According to DFT-PBEsol, a neutral Cu monovacancy (14-fold site) in Al$_{4}$Cu$_{3}$Ni in Pmmm, No. 47 (32-atom cell, μ$_{i}$ = μ$_{i}$(pure element)) has a defect formation enthalpy ΔH$_{f}$ of 0.29 eV. According to DFT (r2SCAN), a neutral N vacancy (4-fold site) in ScV4N5 in P4/mmm (30-atom cell, from the pure elements) (remark: doubtful: it includes the strain energy of another functional's geometry) has a defect formation enthalpy ΔH$_{f}$ of 2.89 eV. At the DFT (LDA) level, a neutral Mo monovacancy (next to 3 S and 3 Se) in MoTiS$_{2}$Se$_{2}$ in P3m1, No. 156 (36-atom cell, μ$_{i}$ = μ$_{i}$(pure element)) (remark: doubtful: it includes the strain energy of another functional's geometry) shows a defect formation enthalpy ΔH$_{f}$ of 5.77 eV. According to RPBE, a neutral Sc-on-Y antisite (site 3 of 3) in YScN2 in Cm (36-atom cell, from the pure elements) (remark: doubtful: it includes the strain energy of another functional's geometry) has a defect formation enthalpy ΔH$_{f}$ of -0.63 eV. At the vdW-DF-cx level, a neutral Ga antisite on the As site (site 3 of 4) in GaB$_{5}$As$_{6}$ in Pmm2, No. 25 (24-atom cell, μ$_{i}$ = μ$_{i}$(pure element)) (remark: doubtful: it includes the strain energy of another functional's geometry) shows a defect formation enthalpy ΔH$_{f}$ of 1.98 eV. According to PET-OMAD-S (machine-learned potential), a neutral Ge monovacancy (next to 2 Ge, 3 Si, 2 Ta and 3 W) in W$_{2}$Ta$_{2}$Ge$_{3}$Si$_{5}$ in Pm, No. 6 (24-atom cell, μ$_{i}$ = μ$_{i}$(pure element)) has a defect formation enthalpy ΔH$_{f}$ of 1.89 eV. At the DFT-PBEsol level, neutral interstitial N in AlGaTi$_{4}$C$_{2}$ in P$\bar{6}$m2, No. 187 (32-atom cell, μ$_{i}$ = μ$_{i}$(pure element)) (remark: doubtful: it includes the strain energy of another functional's geometry) shows a defect formation enthalpy ΔH$_{f}$ of -1.32 eV. According to DFT-PBE, neutral interstitial O in WTi$_{3}$Si$_{8}$ in C2, No. 5 (36-atom cell, μ$_{i}$ = μ$_{i}$(pure element)) (remark: doubtful: it includes the strain energy of another functional's geometry) has a defect formation enthalpy ΔH$_{f}$ of -0.27 eV. At the DFT-PBE level, a neutral P-on-Al antisite (site 2 of 4) in GaAl4P5 in Cm (30-atom cell, from the pure elements) shows a defect formation enthalpy ΔH$_{f}$ of 3.05 eV. At the MACE-MPA-0 (machine-learned potential) level, a neutral N interstitial in ScIn4GaN6 in C2/m (24-atom cell, from the pure elements) shows a defect formation enthalpy ΔH$_{f}$ of 2.06 eV. At the PBE+D3(BJ) level, a neutral Al monovacancy (site 1 of 4) in Al$_{2}$In$_{2}$AsSb$_{3}$ in Pm, No. 6 (32-atom cell, μ$_{i}$ = μ$_{i}$(pure element)) (remark: doubtful: it includes the strain energy of another functional's geometry) shows a defect formation enthalpy ΔH$_{f}$ of 2.04 eV. According to r2SCAN+D3(BJ), a neutral S monovacancy (next to 1 Mo and 2 W) in ReMo$_{2}$WS$_{8}$ in Pmm2, No. 25 (24-atom cell, μ$_{i}$ = μ$_{i}$(pure element)) has a defect formation enthalpy ΔH$_{f}$ of 3.41 eV. At the MACE-MPA-0 (machine-learned potential) level, a neutral Sr antisite on the Ca site in Ti$_{2}$CaSrO$_{6}$ in I$\bar{4}$2m, No. 121 (40-atom cell, μ$_{i}$ = μ$_{i}$(pure element)) shows a defect formation enthalpy ΔH$_{f}$ of -0.08 eV. At the revPBE+D3(BJ) level, a neutral Cl antisite on the Br site in Li$_{2}$ClBr in R$\bar{3}$m, No. 166 (28-atom cell, μ$_{i}$ = μ$_{i}$(pure element)) (remark: doubtful: it includes the strain energy of another functional's geometry) shows a defect formation enthalpy ΔH$_{f}$ of -0.31 eV. At the DFT-PBEsol level, a neutral Co monovacancy (next to 9 Co and 3 Fe) in NiCo$_{2}$Fe in P3m1, No. 156 (36-atom cell, μ$_{i}$ = μ$_{i}$(pure element)) shows a defect formation enthalpy ΔH$_{f}$ of 2.11 eV. At the DFT-PBEsol level, a neutral La monovacancy in Al$_{2}$YLaO$_{6}$ in R32, No. 155 (40-atom cell, μ$_{i}$ = μ$_{i}$(pure element)) shows a defect formation enthalpy ΔH$_{f}$ of 12.98 eV. At the DFT (LDA) level, a neutral Si interstitial in SnSi13 in Cm (42-atom cell, Sn-rich) (remark: doubtful: it includes the strain energy of another functional's geometry) shows a defect formation enthalpy ΔH$_{f}$ of 2.59 eV. According to DFT-PBE, a neutral C monovacancy (site 3 of 3) in SnSi$_{4}$C$_{5}$ in I$\bar{4}$m2, No. 119 (50-atom cell, μ$_{i}$ = μ$_{i}$(pure element)) has a defect formation enthalpy ΔH$_{f}$ of 1.46 eV. At the DFT (LDA) level, a neutral S monovacancy (next to 3 Ti) in SnTiS$_{4}$ in P$\bar{3}$m1, No. 164 (24-atom cell, μ$_{i}$ = μ$_{i}$(pure element)) (remark: doubtful: it includes the strain energy of another functional's geometry) shows a defect formation enthalpy ΔH$_{f}$ of 2.65 eV. According to PET-MAD-S 1.6 (machine-learned potential), a neutral Al monovacancy in CuAl in R$\bar{3}$m, No. 166 (supercell of 32 atoms, under aluminum-rich conditions) has a defect formation enthalpy ΔH$_{f}$ of 1.13 eV. According to PBE+D3(BJ), a neutral Sn vacancy (site 1 of 2) in Sn3GeSe8 in C2/m (24-atom cell, from the pure elements) has a defect formation enthalpy ΔH$_{f}$ of 2.96 eV. At the DFT-PBEsol level, a neutral Mn antisite on the Co site in Ga$_{2}$CoMn in I4/mmm, No. 139 (32-atom cell, μ$_{i}$ = μ$_{i}$(pure element)) shows a defect formation enthalpy ΔH$_{f}$ of 0.35 eV. According to optB88-vdW, a neutral Ta vacancy (site 2 of 2) in Ta2TiMoS8 in Pmm2 (24-atom cell, from the pure elements) (remark: doubtful: it includes the strain energy of another functional's geometry) has a defect formation enthalpy ΔH$_{f}$ of 5.31 eV. According to DFT (r2SCAN), a neutral S monovacancy in zirconium carbosulfide MAX phase (32-atom cell, μ$_{i}$ = μ$_{i}$(pure element)) has a defect formation enthalpy ΔH$_{f}$ of 4.52 eV. At the DFT-PBEsol level, a neutral Zn monovacancy in ZnMgO$_{2}$ in P3m1, No. 156 (36-atom cell, μ$_{i}$ = μ$_{i}$(pure element)) shows a defect formation enthalpy ΔH$_{f}$ of 5.77 eV. At the LAK level, neutral interstitial N in Au$_{2}$P$_{3}$ in C2/m, No. 12 (supercell of 30 atoms, under gold-rich conditions) (remark: doubtful: it includes the strain energy of another functional's geometry) shows a defect formation enthalpy ΔH$_{f}$ of 2.32 eV. According to LAK, the neutral Pb self-interstitial in PbMgNa$_{2}$ in P6$_{3}$/mmc, No. 194 (32-atom cell, μ$_{i}$ = μ$_{i}$(pure element)) (remark: doubtful: it includes the strain energy of another functional's geometry) has a defect formation enthalpy ΔH$_{f}$ of 0.71 eV. At the DFT (r2SCAN) level, a neutral B monovacancy in dolomite-type BaB$_{2}$TiO$_{6}$ (30-atom cell, μ$_{i}$ = μ$_{i}$(pure element)) shows a defect formation enthalpy ΔH$_{f}$ of 10.51 eV. According to PET-OMAD-S (machine-learned potential), a neutral Pt monovacancy in L1₁-ordered CuPt (supercell of 32 atoms, under platinum-rich conditions) has a defect formation enthalpy ΔH$_{f}$ of 1.90 eV. At the MACE-MPA-0 (machine-learned potential) level, a neutral Ti monovacancy in TiSi (titanium monosilicide) in Cmmm, No. 65 (supercell of 32 atoms, under silicon-rich conditions) shows a defect formation enthalpy ΔH$_{f}$ of 0.10 eV. At the DFT-PBEsol level, a neutral K monovacancy in NbTaK$_{2}$O$_{6}$ in Fm$\bar{3}$m, No. 225 (40-atom cell, μ$_{i}$ = μ$_{i}$(pure element)) shows a defect formation enthalpy ΔH$_{f}$ of 4.43 eV. At the DFT (r2SCAN) level, a neutral Fe monovacancy in tetragonal diiron boride (supercell of 24 atoms, under boron-rich conditions) shows a defect formation enthalpy ΔH$_{f}$ of 1.82 eV.